formula  symmetry  case  method  remark  surface energy [J/m²]
Mn3CuAl4  Pmmm, No. 47  (112) surface  r²SCAN  -  1.5
Os2Ge3  P-4c2, No. 116  (102) surface  r²SCAN  may be polar  1.7
Ni2RhP  Cmcm, No. 63  (131) surface, spin-restricted  r²SCAN  -  2.0
RbLiMoO4 (rubidium lithium molybdate)  P63, No. 173  (10-10) surface  r²SCAN  -  0.3
CaAl2Si2-type BaMg2As2  -  (10-11) surface  r²SCAN  -  0.5
Mg2AsN3  Cmc21, No. 36  (010) surface  r²SCAN  -  1.5
rhombohedral antimony selenide  -  (0001) surface  r²SCAN+rVV10  -  0.2
half-Heusler TiPdSn  -  (311) surface  r²SCAN  may be polar  1.7
Nd2Al3Si  Pmm2, No. 25  (110) surface  r²SCAN  -  1.2
InAsS3  Cm, No. 8  (100) surface  r²SCAN+rVV10  -  0.1
Y4Zr3O12  P-1, No. 2  (01-2) surface  r²SCAN  -  1.0
CuAsSe  Pbcn, No. 60  (001) surface  r²SCAN  -  0.4
Ta6AlSb  Pm-3  (211) surface  r²SCAN  -  2.1
Na2MgBr4  Cmmm, No. 65  (010) surface  r²SCAN  -  0.2
BaMg2O3  C2/m, No. 12  (310) surface  r²SCAN  -  0.8
Tb2W2C3  C2/m, No. 12  (31-1) surface  r²SCAN  -  1.6